Calculated properties

HSE06-D3//r2SCAN+rVV10 run on SiF4 adsorbed on aminated monoclinic HfO2(001), with 3.8 bridging NH2 and 3.8 bridging OH per nm², coverage 0.95 per nm², intact (remark: not checked against measurements; the surface is metastable, as it has a lower form) finished: adsorption energy (negative if bound) = -1.28 eV
HSE run on beta-Si3N4, complex of Ge incorporated on the Si sublattice and P incorporated on the Si sublattice, net spin 1 μB at charge 0 and 0 μB at charge -1, in a metastable form at charge 0 (remark: one charge is never the lowest (negative U); it has rearranged away from the named sites; such energies were too low in their lab check) finished: vertical photoionization energy (electron release from charge -1) = 4.81 eV, vertical emission energy if radiative (hole capture at charge -1) = 0.95 eV
a collision-limit estimate on ωB97M-V//PBE0-D3(BJ) with Lindemann falloff run on gas-phase reaction CH2CCHNCH2 → CH2CCH + CH2N (remark: not checked against measurements) finished: log10 of an upper bound on the rate constant in s⁻¹ (300 °C, in 100 Pa of N2) = -6.3
LAK on r2SCAN geometries run on non-crystalline In-Ga oxide of metal composition In:Ga = 1:1, In atom (bonded to 5 O; 2.08 Å from the defect) at an O vacancy (charge +2; the missing O was bonded to 3 In and 1 Ga; nearest metals In at 2.1 Å, Ga at 2.2 Å, In at 2.3 Å, In at 2.6 Å and Ga at 3.4 Å) (remark: such values missed their lab check, which had only other elements; a learned potential made the glass) finished: quadrupole coupling C_Q of ¹¹⁵In = 288 MHz
collision-limit rate theory on PW6B95-D3(BJ)//ωB97X-D3(BJ) run on gas-phase protolysis Cu(acac)2 + (CH3)3CNH2 → Cu((CH3)3CNH)(acac) + Hacac, Hacac: acetylacetone (enol), acac: acetylacetonate (remark: the same calculation in ωB97M-V missed its lab check on rates; no saddle was found, and the real rate may be far lower) finished: log10 of an upper bound on the rate constant in cm³ molecule⁻¹ s⁻¹ (100 °C, high-pressure limit) = -21.3, log10 of an upper bound on the rate constant in cm³ molecule⁻¹ s⁻¹ (200 °C, high-pressure limit) = -18.6, log10 of an upper bound on the rate constant in cm³ molecule⁻¹ s⁻¹ (300 °C, high-pressure limit) = -16.8, log10 of an upper bound on the rate constant in cm³ molecule⁻¹ s⁻¹ (400 °C, high-pressure limit) = -15.5
PBEsol on HSE06 geometries run on wurtzite AlN, complex of Ge incorporated on the Al sublattice and an interstitial H atom, charge +1, spin 1/2, about Cs symmetry, nucleus: N with 4 Al at 1.89 to 1.93 Å and 1 H at 2.10 Å, 2.1 Å from the atom with the most spin (remark: this charge is never the stable one) finished: isotropic ¹⁴N hyperfine coupling a = 11.8 MHz, axial ¹⁴N hyperfine coupling b (A∥ = a + 2b) = 3.64 MHz, quadrupole coupling eQVzz/h of ¹⁴N = 0.25 MHz, net spin on the atom (in its Voronoi cell) = 0.069 electrons
ωB97M-V/SMD//B3LYP-D4 run on second activated complex formed as H3PO4 splits the gallium–nitrogen bond of GaF2(H2O)-NHGa(OH)2(H2O) (a cluster mimicking GaN) in aqueous solution, 3 further explicit waters, etchant at 1 mol/L, a path on which the metal first binds the new group; at this point: Ga-N breaks and 2 H transfers finished: Ga-N Wiberg bond order (bond to the leaving group) = 0.11, intrinsic atomic orbital charge on the central Ga = 1.38 e, intrinsic atomic orbital charge on the leaving N = -0.99 e
HSE run on alpha-quartz GeO2, complex of an interstitial H atom and an interstitial H atom, charge +1, spin 1/2, about C1 symmetry, nucleus: Ge with 4 O at 1.73 to 1.74 Å, 3.3 Å from the atom with the most spin (remark: this charge is never the stable one; the isotropic part lacks core polarization) finished: principal ⁷³Ge hyperfine value (smallest in size) = -29.2 MHz, principal ⁷³Ge hyperfine value (middle in size) = -29.3 MHz, principal ⁷³Ge hyperfine value (largest in size) = -32.9 MHz
r2SCAN+rVV10 run on α-cristobalite SiO2(101) surface with 4.9 single silanol groups/nm², reaction O-SiH2(NHtBu)* + iPrOH → O-SiH2(OiPr)* + tBuNH2 (co-reactant's ligand exchange; following O-H* + SiH2(NHtBu)2 → O-SiH2(NHtBu)* + tBuNH2; the grafted Si is bonded to one O of the surface), 1.63 nm² cell (remark: so low a frequency is only rough) finished: lower bound on the transition state's imaginary frequency = 121 cm-1
G0W0@ωB97X-D3(BJ)//ωB97X-D3(BJ) run on gaseous OsO3F, name: fluorotrioxoosmium (remark: not checked against measurements) finished: binding energy of occupied level 7 (counted from the highest, with levels of like energy grouped) = 14.7 eV, binding energy of occupied level 8 (counted from the highest, with levels of like energy grouped) = 15.2 eV, binding energy of occupied level 9 (counted from the highest, with levels of like energy grouped) = 15.6 eV, binding energy of occupied level 10 (counted from the highest, with levels of like energy grouped) = 16.9 eV, binding energy of occupied level 11 (counted from the highest, with levels of like energy grouped) = 17.2 eV, binding energy of occupied level 12 (counted from the highest, with levels of like energy grouped) = 17.3 eV
r²SCAN run on (Mg, Ta):Hf0.5Zr0.5O2, antipolar orthorhombic Pbca, Mg/(all cations) = 6.25%, Ta/(all cations) = 12.5%, stress-free, one quasi-random Hf13Zr13Ta4Mg2O64 cell (remark: not checked against measurements) finished: energy relative to the polar Pca21 phase = -6.9 meV per formula unit
r2SCAN ΔSCF on r2SCAN+rVV10 geometries run on hydroxylated m-ZrO2(-111) slab with 4.5 bridge-bonded OH per nm² of surface, Cl atom (bonded to Zr of the surface; accepting an H bond from O) of reacted HfCp2Cl2 (split into C10H10ClHf (on O) and Cl (on Zr)), coverage 0.75 per nm² (remark: its lab check passed, but had no case like this; other products may be lower) finished: core-level Cl 2p3/2 binding energy (from the vacuum level of the adsorbate-free surface, calibrated to one measured line) = 202.59 eV
r2SCAN molecular dynamics run on F-modified Mo(100) (2.5 F nm⁻² added to the bare surface), recoil ejection of MoF from the surface, kick along the outward normal to the group MoF as a whole with ligands that it shared with its neighbours, which has 9 Mo-Mo and 1 F-Mo bonds to the surface and whose Mo lies 1.67 Å below the highest atom, 0.79 nm² cell at 0 K, one trajectory after a recoil of 7.908 eV finished: rise of the MoF (at 167.4 fs) = 3.52 Å, rise of the MoF (at 216.43 fs) = 4.02 Å
rev-vdW-DF2//r2SCAN+rVV10 run on Ge(100)-(2×1), with one SH and one H on each dimer, and every SH on the same side of the row, etch step (*Ge)2(*GeH)Ge(SH) + HF(g) + H2O(g) → (*Ge)(*GeH)GeF(SH) + *GeH + H2O(g) (HF breaking the Ge-Ge back bond, with H2O as the proton's relay), at a site where one Ge atom starts bonded to S at 2.26, Ge at 2.45, Ge at 2.46, Ge at 2.50 Å, 1.28 nm² cell (remark: r2SCAN+rVV10 missed its lab check on barriers) finished: activation barrier (from the adsorbed state) = 1.78 eV, transition-state energy (relative to the separated reactants) = 0.79 eV, reverse barrier (from the adsorbed products) = 0.80 eV
r2SCAN molecular dynamics run on Cu(111) surface, bare before 9.1 Cl per nm² were added, one impact of a neutral 15 eV Ar atom, incident along the normal, on a line that passes 0.84 Å from Cl 1.6 Å above the top and 0.17 Å from Cu 0.4 Å below the top, slab at 0 K (remark: not checked against measurements; the total energy wasn't well conserved; one trajectory, not a mean) finished: kinetic energy of the reflected Ar = 1.39 eV, share of its energy that the reflected Ar keeps = 9.3 %
r2SCAN+rVV10 on rev-vdW-DF2 geometries run on bare tetragonal SrTiO3(001), TiO2-ended, ordered monolayer of the carboxylic acid C7H6O2 (R-COOH → RCOO* + H*, R = phenyl, H* on a surface anion), 4.95 molecules per nm², 3 per cell (remark: this kind of calculation missed its lab check; such changes were mostly too negative) finished: change in work function on coating (the step in the vacuum level, with no band bending) = -1.05 eV
GGA-PBEsol run on single-layer NbOBr2 with the NbOI2-type structure, at -1% biaxial strain, relaxed from a polar start (remark: not checked against measurements) finished: lattice constant along the metal-oxygen chain axis = 3.825 Å, lattice constant along the halogen-bridged axis = 6.896 Å, thickness between its outer atomic planes = 4.18 Å, metal dimerization (long minus short metal-metal distance across the halogen bridges) = 0.941 Å, in-plane 2D polarization = 64 pC/m, effective charge of a metal atom over its polar displacement = 10.7 e
LAK on r2SCAN geometries run on non-crystalline In-Zn oxide of metal composition In:Zn = 2:1, O atom (bonded to 3 In and 1 Zn; to 2 In and 1 Zn without the defect; 3.84 Å from the defect) at an O vacancy (charge 0; the missing O was bonded to 4 In; nearest metals In at 1.7 Å, In at 2.4 Å, In at 2.5 Å, In at 2.8 Å and Zn at 3.7 Å) (remark: such values missed their lab check; a learned potential made the glass; includes a lasting rearrangement of the glass) finished: quadrupole coupling C_Q of ¹⁷O = -2.16 MHz
r2SCAN on HSE06 geometries run on 4H-SiC [P63mc], B on Si's site next to vanadium (V, which isn't a vacancy) on Si's site, 4H polytype, charge -1, spin 1/2, on the hexagonal site of Si and the quasi-cubic site of Si, about C1 symmetry, nucleus: C with 3 Si at 1.87 to 1.88 Å and 1 V at 2.02 Å, 2.02 Å from the atom with the most spin finished: net spin on the atom (in its Voronoi cell) = -0.006 electrons
r²SCAN run on amorphous In-Ga oxide (In:Ga = 1:2), 19 O atoms (those within 4 Å of the defect) at an O vacancy holding two H (charge 0; as two H on metals; the missing O was bonded to 3 Ga; nearest metals Ga at 1.9 Å, Ga at 2.3 Å, Ga at 2.4 Å, Ga at 2.9 Å and Ga at 3.0 Å) (remark: not checked against measurements; a learned potential made the glass) finished: mean initial-state O 1s binding-energy shift (relative to the same atoms without the defect) = -0.06 eV
PBEsol ΔSCF on r2SCAN geometries run on rhombohedral LaAlO3 [R-3c], complex of Ca incorporated on the La sublattice and Si incorporated on the Al sublattice, charge 0, atom: O with 1 Si at 1.80 Å, 1 Al at 1.98 Å, 3 La at 2.52 to 2.84 Å and 1 Ca at 2.72 Å, 1.8 Å from the defect (remark: such values missed their lab check) finished: core-level O 1s binding-energy shift (relative to the perfect crystal) = 0.32 eV
rev-vdW-DF2 run on Al(N(CH3)2)(C2H5)2* on D0₂₃-ZrAl3(110) (Al-terminated) (remark: some starts fell apart, so it may be short-lived) finished: shortest bond from adsorbate Al to surface Al = 2.62 Å, shortest bond from adsorbate Al to surface Zr = 3.02 Å, shortest bond from adsorbate C to surface Al = 2.17 Å, shortest bond from adsorbate N to surface Al = 1.99 Å, longest Al-C bond length within the adsorbate = 2.33 Å, longest C-C bond length within the adsorbate = 1.54 Å
LAK on r2SCAN geometries run on amorphous oxide with a metal composition of In:Ga:Zn = 3:1:1, O atom (bonded to 4 In; 3.84 Å from the defect) at an O vacancy (charge 0; the missing O was bonded to 3 In and 1 Zn; nearest metals In at 1.8 Å, In at 2.1 Å, Zn at 2.4 Å, In at 2.4 Å and Ga at 2.9 Å) (remark: such values missed their lab check; a learned potential made the glass; the sign means little, as η is near 1) finished: quadrupole coupling C_Q of ¹⁷O = -1.63 MHz
DD-r2SCAN run on ordered Hf0.5Zr0.5O2 [Pc], complex of W incorporated on the Hf sublattice and an interstitial H atom, net spin 1 μB at charge 0 and 2 μB at charge -1, in a metastable form at charge -1 (remark: one vibration describes it poorly; such values missed their lab check) finished: Huang Rhys factor (charge 0, from the geometry of charge -1) = 40, effective phonon energy (charge 0, along the 0/-1 configuration coordinate) = 35 meV, Huang Rhys factor (charge -1, from the geometry of charge 0) = 62, effective phonon energy (charge -1, along the 0/-1 configuration coordinate) = 22 meV